DFT results

Mg2MnGaN4 [Pmn2_1, orthorhombic] by HSE06 → length of lattice vector a 6.358 Å, cell parameter along the b axis 5.698 Å, lattice constant c 5.133 Å, ρ_calc 4.096 g/cm^3, ⟨d_NN⟩ 1.857 Å, minimum interatomic distance 1.754 Å
cubic perovskite BaMoO3 [Pm-3m, cubic], germanium replacing molybdenum, 14.3% Ge by r2SCAN → length of lattice vector a 4.022 Å, mean dopant–neighbour distance over the 6 closest atoms 1.933 Å, volume change per atom -1.197 %
YInO3 [P6_3cm, hexagonal], arsenic replacing indium, 1 in 6 by HSE06 → length of lattice vector a 6.299 Å, lattice constant c 12.26 Å, mean dopant–neighbour distance over the 5 closest atoms 2.110 Å, volume change per atom 0.234 %
SrZnSn2 [P21/m] by r2SCAN → length of lattice vector a 4.990 Å, cell parameter along the b axis 4.513 Å, lattice constant c 10.01 Å, β (conventional cell) 104.1 deg
stannite MgCu2SnSe4 by r2SCAN → length of lattice vector a 5.799 Å, lattice constant c 11.42 Å [observed: a = 5.721, c = 11.435 Å (tetragonal)]
delafossite AgAlO2 [R-3m, rhombohedral], bromine replacing oxygen, 1 in 14 by r2SCAN → length of lattice vector a 2.907 Å, lattice constant c 19.46 Å, mean dopant–neighbour distance over the 4 closest atoms 2.464 Å, volume change per atom 7.862 %
BiCoO3 [Pnma, orthorhombic] by PBEsol → length of lattice vector a 5.436 Å, cell parameter along the b axis 7.507 Å, lattice constant c 5.288 Å
ScSbTe [I4/mmm, tetragonal] by r2SCAN → length of lattice vector a 4.149 Å, lattice constant c 17.95 Å